the Boltzmann equation for a metal (r2SCAN, scaled by Ziman's formula, with PBEsol's spin-orbit correction) predicts that Th3PaC4 (space group R-3m) (spin-orbit: if heavy) has a r2SCAN Ziman electron-phonon resistivity at 77 K, SOC-corrected where applicable of 5.68 μΩ cm.
the Boltzmann equation for a metal (r2SCAN, scaled by Ziman's formula, with PBEsol's spin-orbit correction) predicts that Lu₃SiSe₂ (space group Immm, orthorhombic) (spin-orbit: if heavy) has a r2SCAN Ziman electron-phonon resistivity at 77 K, SOC-corrected where applicable of 3.21 μΩ cm.
the Boltzmann equation for a metal (r2SCAN, scaled by Ziman's formula, with PBEsol's spin-orbit correction) predicts that hafnium silicon telluride (HfSiTe) (space group I4/mmm, tetragonal) (spin-orbit: if heavy) has a r2SCAN Ziman electron-phonon resistivity at 77 K, SOC-corrected where applicable of 3.50 μΩ cm.
the Boltzmann equation for a metal (r2SCAN, scaled by Ziman's formula, with PBEsol's spin-orbit correction) predicts that α-pentatantalum trisilicide (space group I4/mcm, tetragonal) (spin-orbit: if heavy) has a r2SCAN Ziman electron-phonon resistivity at 77 K, SOC-corrected where applicable of 4.73 μΩ cm.